Formula, Symmetry, Case, Method, Remark, Result
WSSe, -, "2D slab, in-plane strain: -1.5%, biaxial", DFT-PBE, doubtful, CBM depth below vacuum 4.0 eV
ordered AlAs0.25Sb0.75, #8, -, DFT-PBEsol, doubtful, CBM effective mass 0.11 m0
AlB7N8, Cm, -, PET-OMAD-S+D3(BJ) (machine-learned potential), -, mean atomic volume 9 A^3/atom
Ag2GaAlS4, #39, -, DFT-PBE, -, CBM effective mass 0.15 m0